First-principles data

Compound  Symmetry  System  Theory  Remark  Result
the reaction SiFN(CH3)2* → N(CH3)2* + SiF* on Si-terminated tetragonal WSi2(112)  -  -  harmonic transition-state theory on RPBE//rev-vdW-DF2  the surface itself rearranges  log₁₀ of the forward rate constant k<sub>f</sub> (s⁻¹) at 200 °C 13.0; log₁₀ of the forward rate constant k<sub>f</sub> (s⁻¹) at 300 °C 13.1; log₁₀ of the forward rate constant k<sub>f</sub> (s⁻¹) at 400 °C 13.1; log10 k<sub>b</sub> (s⁻¹ per site, unit coverages) at 300 °C 9.2
one Cl atom replacing one O atom in a-InGaZnO<sub>4</sub>  -  where the host O had bonds of 1.82 Å to Ga and 2.10 and 2.11 Å to In, Fermi level at the bottom of the conduction band, with respect to 1/2 Cl<sub>2</sub> and 1/2 O<sub>2</sub>  HISS  a learned potential made the glass; not checked against measurements; one site in one model  E<sub>f</sub> (q = +1) 1.54 eV; E<sub>f</sub> (q = -1) 2.64 eV
Al_6 cluster on α-Al<sub>2</sub>O<sub>3</sub>(0001) hydroxylated with 15.3 bridging OH per nm²  -  lowest-energy isomer identified, without surface reaction  PBEsol  the same calculation in r2SCAN+rVV10 missed its lab check; rests on an intact structure that is metastable against reacting with the surface  E<sub>b</sub> = [n E<sub>adatom</sub>/slab − E<sub>cluster</sub>/slab − (n − 1) E<sub>slab</sub>]/n 1.35 eV; E<sub>f</sub>/atom, referenced to the bulk metal 1.14 eV; E<sub>bind</sub> per atom, free-atom reference (positive = stable) 2.67 eV; fragmentation energy, N → 4 + 2 atoms, both fragments adsorbed 3.38 eV; fragmentation energy, N → 3 + 3 atoms, both fragments adsorbed 2.61 eV
α-cristobalite SiO2(101) with 4.9 single silanols per nm²  -  N atom (in C12H31AlN3; bonded to 2 C and Al) of reacted Al(NEt2)3 (turned into C12H31AlN3 (with H from the slab, on O)), coverage 0.61 per nm²  r2SCAN on r2SCAN+rVV10 geometries  other products may be lower  atoms-in-molecules (AIM) charge on N in the ground state -1.50 e; q<sub>Bader</sub>(N) with the core hole (hole charge included) -1.30 e; increase in the adsorbate's Bader electron population with the core hole (an overestimate of the charge transfer) 0.08
PtAl  P2<sub>1</sub>3  free-standing 1.72 nm thick (110) film, 30 atomic layers thick, Al outermost and Al/Pt second on each side, 0.65 Å apart before relaxation, current in the [001] direction at 300 K  r2SCAN  not checked against measurements  Sharvin conductance per unit width with E<sub>F</sub> shifted by -0.2 eV 6.85 G₀/nm; Sharvin conductance per unit width with E<sub>F</sub> shifted by -0.1 eV 6.85 G₀/nm; Sharvin conductance per unit width with E<sub>F</sub> shifted by +0.1 eV 7.05 G₀/nm; Sharvin conductance per unit width with E<sub>F</sub> shifted by +0.2 eV 6.39 G₀/nm
the gas-phase dissociative electron attachment e⁻ + AlBr3(NHMe2) → AlBr2(NHMe2)⁻ + Br  -  -  PBE0-D3(BJ)//ωB97X-D3(BJ)  not checked against measurements  thermochemical threshold at 0 K 3.06 eV
Ni(CH2CHCH2)Cp adsorbed on Al/Ni-terminated NiAl(110) precovered with 12.8 Al per nm²  -  0.94 nm² surface supercell  rev-vdW-DF2  -  minimum adsorbate–surface Ni–Al distance 2.66 Å; longest Ni–C bond in the adsorbed species 2.21 Å; maximum C-C bond length within the adsorbate 1.44 Å
amorphous InGaO_x (In/Ga = 1/5)  -  Ga atom (neighbours O at 1.84, 1.90, 1.91 and 2.18 Å; nearest metal Ga at 2.69 Å; 1.83 Å from the defect) with the most spin in its sphere at an O vacancy (charge +1; the missing O was bonded to 3 Ga; nearest metals Ga at 1.2 Å, Ga at 1.8 Å, Ga at 3.3 Å, Ga at 3.6 Å and Ga at 3.6 Å)  HSE06 on r2SCAN geometries  not checked against measurements; a learned potential made the glass; this method's Ga and In couplings were 30 to 70% too small in two measured radicals; the isotropic part lacks core polarization; this form is never the stable one in HSE06  Ga-69 isotropic HFCC 1686 MHz; ⁶⁹Ga hyperfine tensor eigenvalue closest to zero 1637 MHz; principal ⁶⁹Ga hyperfine coupling constant of intermediate magnitude 1641 MHz; largest-magnitude ⁶⁹Ga A-tensor principal component 1779 MHz
the reaction Si(CH3)(OCH(CH2N(CH3)2)(CH3))* → dmap* + SiCH3* on Cu(111)  -  dmap: 1-dimethylamino-2-propoxide  rev-vdW-DF2  not checked against measurements  ΔE<sub>r</sub> (each adsorbed species calculated separately) 0.70 eV
osmium  P6<sub>3</sub>/mmc  free-standing 0.81 nm diameter [2-1-10] nanowire, periodic cell containing 10 atoms  RPBE on rescaled r2SCAN geometries  functionals differ widely on its moments; its moments gain little, and may vanish with more k-points  maximum atomic magnetic moment 0.00 μ_B
hydroxylated m-ZrO<sub>2</sub>(-111) at a bridging OH coverage of 4.5 nm⁻²  -  C atom (bonded to 3 H and N; one of 2 alike) of intact adsorbed SiMe3(NMe2), surface coverage 0.75 nm⁻²  r2SCAN on r2SCAN+rVV10 geometries  a bond of the surface opens  atoms-in-molecules (AIM) charge on C in the ground state 0.22 e; q<sub>Bader</sub>(C) with the core hole (hole charge included) -0.81 e; increase in the adsorbate's Bader electron population with the core hole (an overestimate of the charge transfer) 0.11; difference between the highest and lowest initial-state C 1s shifts of like atoms 0.06 eV
gas-phase dissociative electron attachment e⁻ + Ir(iPr-amd)(CO)2 → Ir(iPr-amd)(CO)⁻ + CO  -  iPr-amd: N,N'-diisopropylacetamidinato  ωB97M-V//ωB97X-D3(BJ)  not checked against measurements  thermochemical threshold at 0 K 1.54 eV
amorphous In-Ga-Zn-O (In:Ga:Zn = 3:1:2)  -  Zn atom (bonded to 4 O; to 5 O without the defect; 2.69 Å from the defect) at interstitial H (charge -1; as a hydroxyl; nearest metals Zn at 2.3 Å, Ga at 2.4 Å, Zn at 2.7 Å, In at 2.8 Å and Ga at 2.8 Å)  HSE06 on r2SCAN geometries  such values missed their lab check; a learned potential made the glass; it may ionize in a larger cell; metals trap two of the electrons, and in HSE06 such forms are almost never as stable as charge +1; includes a lasting rearrangement of the glass  C_Q(⁶⁷Zn) 20.0 MHz
antipolar orthorhombic ZrO<sub>2</sub> (Pbca) with 3.12 cat.% La, 3.12 cat.% Al and charge-compensating oxygen vacancies (1.56% of O sites)  -  0 GPa, Zr<sub>30</sub>LaAlO<sub>63</sub> quasirandom supercell, single configuration  r2SCAN+rVV10  -  average AIM (Bader) charge of La 2.13 e; average AIM (Bader) charge of Zr 2.68 e; average AIM (Bader) charge of Al 2.59 e; average AIM (Bader) charge of O -1.35 e
hydroxylated β-Ga2O3(010), with 5.8 terminal OH and 5.8 bridging OH per nm²  -  etch step *Ga + *OH + HF(g) → *Ga-F + H2O(g) (HF turning OH into H2O), 1.37 nm² supercell  r2SCAN+rVV10  charges from the smooth valence density  q<sub>Bader</sub>(reacting Ga) at the TS 1.99 e; q<sub>Bader</sub>(reacting O) at the TS -1.29 e; q<sub>Bader</sub>(reacting F) at the TS -0.80 e; q<sub>Bader</sub>(reacting H) at the TS 0.71 e
TiCl<sub>4</sub> on unpassivated Ge(111) (2×2) with adatoms and rest atoms  -  associative (non-dissociative) adsorption at 0.60 nm⁻²  RPBE-D3//r2SCAN+rVV10  the same calculation in r2SCAN+rVV10 missed its lab check; at best metastable, as a reacted form is lower in r2SCAN+rVV10  adsorption energy E<sub>ads</sub> (negative = exothermic) -0.71 eV
hexagonal lanthanum oxide  -  pair made of the O self-interstitial and the O self-interstitial (O<sub>i</sub>–O<sub>i</sub>), lowest-energy configuration for each charge state  HSE06  not checked against measurements  ΔV<sub>rel</sub> (q = -2, E<sub>F</sub> = E<sub>V</sub>) 24.5 Å^3; relaxation volume for q = -2, E<sub>F</sub> at the CBM 22.8 Å^3; slope of defect formation energy vs. (001) biaxial tensile strain, charge state -2, Fermi level at VBM -273 meV/%; dE_f/dε for uniaxial stress ∥ [100] (ε > 0 in tension, q = -2, E<sub>F</sub> = E<sub>VBM</sub>, min. over orientations) -62 meV/%; max. dE_f/dε over orientations (uniaxial stress ∥ [100], tensile ε > 0, q = -2, E<sub>F</sub> = E<sub>VBM</sub>) -34 meV/%
gaseous Sn(vinyl)⁻  -  triplet, anion of: vinyltin  ωB97X-D3(BJ)  -  centre-to-ligand Sn–C distance 2.205 Å
the gas-phase dissociative electron attachment e⁻ + AsH2(OtBu) → AsH2 + OtBu⁻  -  -  ωB97M-V//ωB97X-D3(BJ)  not checked against measurements  thermochemical threshold at 0 K 1.00 eV
Mg-Ta co-doped wurtzite AlN with 25% Mg and 12.5% Ta on the cation sites  -  (0001) film, biaxial strain ε = +3%, one quasi-random cation arrangement in an Al<sub>30</sub>Mg<sub>12</sub>Ta<sub>6</sub>N<sub>48</sub> cell  PBEsol  not checked against measurements  lattice constant a 3.323 Å; cell length c 4.842 Å
dimerized Si<sub>0.5</sub>Ge<sub>0.5</sub>(100)-2×1 with one H adsorbed at each end of every dimer  -  reaction Si-H* + ZrCl4 → Si-ZrCl3* + HCl (ligand exchange on a hydrogen-ended surface), surface cell area 1.22 nm²  transition-state theory on HSE06-D3(BJ)//r2SCAN+rVV10  not checked against measurements; one random arrangement of the alloy; the products lie above the transition state  log10 of the reaction rate per free site in s⁻¹ from the gas at 1 Torr and 100 °C -9.5; log10 of the reaction rate per free site in s⁻¹ from the gas at 1 Torr and 200 °C -7.0; log10 of the reaction rate per free site in s⁻¹ from the gas at 1 Torr and 300 °C -5.4; log10 of the reaction rate per free site in s⁻¹ from the gas at 1 Torr and 400 °C -4.3; log10 of the rate constant in s⁻¹ from the adsorbed state at 100 °C -7.4; log10 of the rate constant in s⁻¹ from the adsorbed state at 200 °C -3.0
bare Mo(110) versus amorphous Si<sub>3</sub>N<sub>4</sub> with 4.3 NH<sub>2</sub> and 4.3 NH per nm²  -  initial uptake of bis(acetylacetonato)dioxomolybdenum after the inhibitor aniline (100 Pa; a layer with a one-molecule gap in each cell wherever it stays), gas-phase precursor at a pressure of 10 Pa  transition-state theory on optB88-vdW//r2SCAN+rVV10 (no better than guessing on published processes)  r2SCAN+rVV10 missed its lab check on sticking probabilities; first steps on ideal surfaces, not a film's selectivity; one patch of a glass that a learned potential made; the slab has a lower form; this approach missed its lab check on selectivity; uptake on Mo(110) may be too high; uptake on Si3N4 may be too low  base-10 logarithm of the uptake rate on Mo(110) relative to Si<sub>3</sub>N<sub>4</sub> at 150 °C 0.1; base-10 logarithm of the uptake rate on Mo(110) relative to Si<sub>3</sub>N<sub>4</sub> at 250 °C 0.8; base-10 logarithm of the uptake rate on Mo(110) relative to Si<sub>3</sub>N<sub>4</sub> at 350 °C 1.7
the reaction CCC* → C2* + C* on Ir(111)  -  -  RPBE//rev-vdW-DF2  -  activation barrier relative to the adsorbed reactant 1.01 eV
amorphous Ta2O5 with 4.7 OH per nm²  -  reaction C2H5O* → C2H4 + O* + H* at a full inhibitor layer of ethanol (bound by EtOH + OH* → C2H5O* + H2O; 4.7 per nm²), 1.27 nm² cell  HSE06-D3(BJ)//r2SCAN+rVV10  r2SCAN+rVV10 missed its lab check on layers' densities and losses; one patch of a glass that a learned potential made; the slab has a lower form  energy barrier 2.24 eV; ΔE<sub>rxn</sub> to the adsorbed products 1.46 eV; reaction energy including product desorption 1.88 eV; gaseous product desorption energy 0.42 eV